Compound; Space group; Case; Functional; Remark; Result
P63/mcm Hf5Si3(0001) on P63mc AlN(10-10), fit 2; -; -; r2SCAN+rVV10 with HSE06 band edges; this method failed a lab check: a barrier's change between two metals on one substrate; "electron barrier height 2.11 eV; hole barrier height 3.53 eV"
Mn₃Ni₄Al; Im3̄m; -; r2SCAN; -; magnetic moment 1.85 μB/atom
fcc Pt(100)/cubic KCl(100) stack; -; -; r2SCAN+rVV10; this method failed a lab check: work of separation; work of separation (WoS) 0.578 J/m2
cubic TiN(100)/cubic Cs₂GeF₆(110) stack; -; -; r2SCAN+rVV10; this method failed a lab check: work of separation; work of separation (WoS) 0.498 J/m2
orthorhombic AuSn₄(010)/monoclinic HfO₂(111̄) Schottky contact; -; -; r2SCAN+rVV10 with HSE06 band edges; this method failed a lab check: a barrier's change between two metals on one substrate; "electron barrier height 1.58 eV; hole barrier height 4.09 eV"
TiNi₄PtAl₂; I4/mmm; partner: Cu(001); r2SCAN; -; "r2SCAN work of adhesion to Cu(001) 4.09 J/m2; r2SCAN wetting ratio with Cu(001) 1.17"
TiN(110)/1L MoTe₂ junction; -; -; r2SCAN+rVV10 with HSE06 band edges; this method failed a lab check: a barrier's change between two contacts, against spectra; "electron barrier height 0.357 eV; hole barrier height 1.02 eV"
tetragonal Mo₃B₂(201)/rock-salt MgO(100) stack; -; -; r2SCAN+rVV10; -; "minimum atom–atom distance between film and substrate 2.37 Å; interface dipole Δ 1.75 eV"
ZnGaAlTiN₄; Pc; -; r2SCAN; -; volume per atom 11.4 Å3/atom
P63/mmc Ti2AlN(0001) on Fm-3m MgO(100); -; -; r2SCAN+rVV10; this method failed a lab check: work of separation; work of separation (WoS) 0.829 J/m2
monolayer ZrS2 on RuO2(110); -; -; r2SCAN+rVV10; -; "unrelaxed separation energy per unit area 0.329 J/m2; interfacial separation d_int 2.41 Å; work function Φ of the contact 5.52 eV; vacuum level (VL) shift due to the added sheet 0.0794 eV"
Ti₃P(120) surface; P4₂/n; -; r2SCAN; -; E_vac − EF 3.31 eV
ScNi₆In₆; P6/mmm; -; r2SCAN; the magnetic order is undecided; magnetic moment 0.06 μB/atom
SrSnO₃/PbTiO₃ interface, (001) orientation, at the in-plane lattice constant of GdScO₃; -; -; a dielectric-dependent hybrid+SOC; this method failed a lab check: barrier for electrons; conduction band offset Ec(PbTiO₃) − Ec(SrSnO₃) -0.231 eV
Fm-3m Pt(100) on Fm-3m LiH(100), fit 2; -; -; r2SCAN+rVV10 with HSE06 band edges; this method failed a lab check: a barrier's change between two metals on one substrate; "electron barrier height 1.87 eV; hole barrier height 2.09 eV"
Sc(0001)/1L MoTe₂ junction; -; -; r2SCAN+rVV10 with HSE06 band edges; this method failed a lab check: a barrier's change between two contacts, against spectra; "electron barrier height 0.564 eV; hole barrier height 0.812 eV"